Simulation summary

KPdPS4 [P42/mnm] | r2SCAN+rVV10 | 298 K rms displacement ⟨u_c²⟩^(1/2) of potassium atoms 0.173 angstrom | rms vibrational amplitude of potassium in a direction perpendicular to c at 298 K 0.216 angstrom | 298 K rms displacement ⟨u_c²⟩^(1/2) of palladium atoms 0.156 angstrom | rms vibrational amplitude of palladium in a direction perpendicular to c at 298 K 0.155 angstrom | 298 K rms displacement ⟨u_c²⟩^(1/2) of phosphorus atoms 0.152 angstrom | rms vibrational amplitude of phosphorus in a direction perpendicular to c at 298 K 0.167 angstrom
Ba1 F8 Mg2 Sr1 [I-4, #82] | r2SCAN | 298 K rms displacement ⟨u_c²⟩^(1/2) of barium atoms 0.094 angstrom | rms vibrational amplitude of barium in a direction perpendicular to c at 298 K 0.112 angstrom | 298 K rms displacement ⟨u_c²⟩^(1/2) of strontium atoms 0.097 angstrom | rms vibrational amplitude of strontium in a direction perpendicular to c at 298 K 0.115 angstrom | 298 K rms displacement ⟨u_c²⟩^(1/2) of magnesium atoms 0.148 angstrom | rms vibrational amplitude of magnesium in a direction perpendicular to c at 298 K 0.112 angstrom
ZnCo(PO4)(OH) [P-1] | r2SCAN+U | rms displacement of O along the a axis at 298 K 0.101 angstrom | b-axis RMS displacement of O at 298 K 0.093 angstrom | 298 K rms displacement ⟨u_c²⟩^(1/2) of oxygen atoms 0.112 angstrom
La2SiO4Te [Pbcm] | r2SCAN | rms displacement of La along the a axis at 298 K 0.072 angstrom | b-axis RMS displacement of La at 298 K 0.080 angstrom | 298 K rms displacement ⟨u_c²⟩^(1/2) of lanthanum atoms 0.083 angstrom | rms displacement of Si along the a axis at 298 K 0.063 angstrom | b-axis RMS displacement of Si at 298 K 0.072 angstrom | 298 K rms displacement ⟨u_c²⟩^(1/2) of silicon atoms 0.066 angstrom
Ba2MnS3 [Pnma] | r2SCAN+rVV10 | rms displacement of Ba along the a axis at 298 K 0.102 angstrom | b-axis RMS displacement of Ba at 298 K 0.093 angstrom | 298 K rms displacement ⟨u_c²⟩^(1/2) of barium atoms 0.098 angstrom | rms displacement of Mn along the a axis at 298 K 0.098 angstrom | b-axis RMS displacement of Mn at 298 K 0.097 angstrom | 298 K rms displacement ⟨u_c²⟩^(1/2) of manganese atoms 0.100 angstrom
S3 Sn1 Ti1 [Pnma, #62] | r2SCAN+rVV10 | rms displacement of Ti along the a axis at 298 K 0.131 angstrom | b-axis RMS displacement of Ti at 298 K 0.121 angstrom | 298 K rms displacement ⟨u_c²⟩^(1/2) of titanium atoms 0.109 angstrom | rms displacement of Sn along the a axis at 298 K 0.144 angstrom | b-axis RMS displacement of Sn at 298 K 0.118 angstrom | 298 K rms displacement ⟨u_c²⟩^(1/2) of tin atoms 0.204 angstrom
Cu1 Lu1 S2 [P3m1, #156] | r2SCAN | 298 K rms displacement ⟨u_c²⟩^(1/2) of lutetium atoms 0.091 angstrom | rms vibrational amplitude of lutetium in a direction perpendicular to c at 298 K 0.079 angstrom | 298 K rms displacement ⟨u_c²⟩^(1/2) of copper atoms 0.097 angstrom | rms vibrational amplitude of copper in a direction perpendicular to c at 298 K 0.123 angstrom | 298 K rms displacement ⟨u_c²⟩^(1/2) of sulfur atoms 0.081 angstrom | rms vibrational amplitude of sulfur in a direction perpendicular to c at 298 K 0.084 angstrom
CoMn5O12 [C2/m] | r2SCAN+U+rVV10 | rms displacement of Co along the a axis at 298 K 0.053 angstrom | b-axis RMS displacement of Co at 298 K 0.053 angstrom | 298 K rms displacement ⟨u_c²⟩^(1/2) of cobalt atoms 0.085 angstrom | rms displacement of Mn along the a axis at 298 K 0.053 angstrom | b-axis RMS displacement of Mn at 298 K 0.053 angstrom | 298 K rms displacement ⟨u_c²⟩^(1/2) of manganese atoms 0.087 angstrom